DFT results

Crystal; Symmetry; System; Functional; Remark; Result
wurtzite aluminum nitride; P6₃mc; Co interstitial, charge -1, no free-carrier scattering, averaged over directions; r2SCAN + T-matrix and Boltzmann transport; "this method missed its lab check on dopants that give free carriers; the defect's scattering is probably a little low"; "defect concentration for a 10% reduction in lattice thermal conductivity at room temperature 3.7e+18 cm^-3; defect concentration for a 50% reduction in lattice thermal conductivity at room temperature 5.5e+19 cm^-3"
TiF₄* + H* → TiF₃* + HF* step on C54-structured TiSi₂(131) with Si/Ti termination, Miller indices referred to axes a < b < c; -; -; rev-vdW-DF2; "this method missed its lab check; the saddle is only one stage's, and another may be higher; DFT didn't follow the whole path"; activation barrier from reactants adsorbed at infinite separation 1.20 eV
β-silicon nitride; -; C at the Si position paired with B at the Si position, net spin 1 μB at charge -2 and 0 μB at charge -3; DD-r2SCAN; "the pair isn't bound at some charges; one vibration describes it poorly; such barriers missed their lab check, and real ones can be far lower"; "classical barrier for electron capture at charge state -2 (configuration-coordinate diagram) 0.21 eV; ΔEb for e⁻ capture (Marcus), initial charge state -2 0.07 eV; hole capture barrier from Marcus theory (initial charge state -3) 0.89 eV"
isolated Os atom on a single MoTe₂ layer; -; -; GGA-PBEsol; "the same calculation in r2SCAN+rVV10 missed its lab check on metal adatoms; the adatom is metastable, as it's lower once it enters or rearranges the surface"; adsorption energy relative to the free atom (negative = bound) -3.653 eV
clean AlN(0001)-2×2 with Al adatoms; -; neutral Sb atom on N's site, 1.00 nm² cell; r2SCAN+rVV10; -; Hirshfeld charge of the Sb atom (in the sixth atomic layer) -0.10 e
clean (101) face of TiO₂ in the anatase structure; -; "C atom (bonded to 3 H and In; one of 3 alike) of intact adsorbed InMe3, coverage 0.86 per nm²"; HSE06 ΔSCF on r2SCAN+rVV10 geometries; not checked against measurements; C 1s core-level shift (CLS) referenced to C with 3 H and one In as bonded neighbors in the free TMIn molecule -1.00 eV
gaseous NbF5(NMe3); -; name: pentafluoro(trimethylamine)niobium; ωB97M-V//ωB97X-D3(BJ); not checked against measurements; "vertical IE 11.15 eV; adiabatic ionization potential (cation consists of loosely bound fragments) 8.75 eV; vertical electron affinity (VEA) 0.70 eV; EA (adiabatic) 1.48 eV; first VDE of the corresponding monoanion 2.12 eV"
Ta-for-W substitution in amorphous Ta₄₀W₃₅Si₂₅; -; mean over sites; r²SCAN; a learned potential made the glass; "QB(Ta) 0.52 e; Bader atomic volume of Ta 15.7 Å^3; magnetic moment on Ta 0 Bohr magnetons; dNN of Ta 2.50 angstrom"
SiO₂/Si(110) stack; -; "Si atom (bonded to 1 O at 1.66 Å and 3 Si at 2.32 to 2.35 Å; 4.3 Å from the defect's centre; 1.1 Å into the Si from the interface) at interstitial H (charge -1; 2.6 Å into the Si from the interface) in a stack"; r2SCAN ΔSCF on HSE06 geometries; "atoms' shifts narrowly missed their lab check; one small model of the interface; the frozen core made Si's shifts 12% too large in test molecules"; Si 2p core-level binding-energy shift ΔEB from the average peak position inside the pristine silicon 0.25 eV
a-InGaZnO₄ (cooling rate 270 K/ps); -; "O atom (bonded to 2 In and 1 Ga; to 2 In, 1 Ga and 1 Zn without the defect; 2.64 Å from the defect) at an O vacancy with one H 3.0 Å away (charge -1; as H on metal; the missing O was bonded to 1 In, 1 Ga and 1 Zn; the metals nearest to the vacant site are Zn at 1.6 Å, In at 2.0 Å, Ga at 2.5 Å, Zn at 3.1 Å and Zn at 3.5 Å)"; r²SCAN; "not checked against measurements; a learned potential made the glass; it may ionize in a larger cell; metals trap two of the electrons, and in HSE06 such forms are almost never as stable as charge +1; includes a lasting rearrangement of the glass; without the cell's charged background, about 0.2 eV higher per unit of positive charge; with the core hole its sign may differ"; "O 1s XPS binding energy shift (initial-state approximation) referenced to the mean of all O sites in the defect-free film -0.28 eV; O 1s BE shift (initial state only, same atom, defective minus pristine) -0.34 eV"
the reaction MoO2(acac)2* + O* → MoO2(CH3C(O)CHC(CH2)O)(acac)* + OH* on Mo(321); -; acac: acetylacetonate; RPBE//rev-vdW-DF2; this method puts whole depositions too far uphill; ΔE_rxn (species adsorbed separately) -0.04 eV
(0001) slab in vacuum with 7 cation layers cleaved from bulk wurtzite GaN (space group P6_3mc); -; 2×2 cell, with 3 × (OH⁻ added on the positive face and H⁺ added on the negative face), doped with 1 In for Ga per 35 Å² cell, dopants in the outermost cation layer at the polarization's positive face; LDA on r2SCAN+rVV10 geometries; not checked against measurements; solution energy (taking up wurtzite InN and giving off wurtzite GaN) -0.875 eV per In
RuSi; Pm-3m; Sn migration by the vacancy mechanism, on Si's site, paired with a vacancy of Si; PBEsol on r2SCAN geometries; not checked against measurements; solute–vacancy binding energy (positive = attractive) 0.35 eV
isolated In adatom on Ir(111) at an A step (square microfacet); -; -; transition-state theory on RPBE with r2SCAN+rVV10's prefactor; "the same calculation in r2SCAN+rVV10 missed its lab check on barriers; only a scale, as the barrier is under 3 kT"; "per-path rate constant for adatom hopping on the terrace at 25 °C 2.1e+11 s⁻¹; per-path rate constant for adatom hopping on the terrace at 100 °C 2.9e+11 s⁻¹; per-path rate constant for adatom hopping on the terrace at 250 °C 4.2e+11 s⁻¹; per-path rate constant for adatom hopping on the terrace at 400 °C 5.1e+11 s⁻¹"
fluorinated wurtzite ZnO(10-10) with 11.9 F per nm²; -; "surface O atom (bonded to Zn, and to W of the adsorbate; 0.2 Å above the adsorbate-free surface's top heavy atom) beside reacted WF6 (split into F5W (on O and Zn) and F (on Zn)), coverage 0.75 per nm²"; r2SCAN ΔSCF on r2SCAN+rVV10 geometries; "its lab check passed, but had no case like this; the surface is metastable, as it has a lower form; other products may be lower"; initial-state term of ΔEB(O 1s) relative to the substrate line 1.02 eV
gas-phase dissociation IrCp(vtms) → IrCp + SiMe3(vinyl); -; vtms: vinyltrimethylsilane; B2GP-PLYP-D3(BJ)//ωB97X-D3(BJ); not checked against measurements; 0 K bond dissociation energy 3.75 eV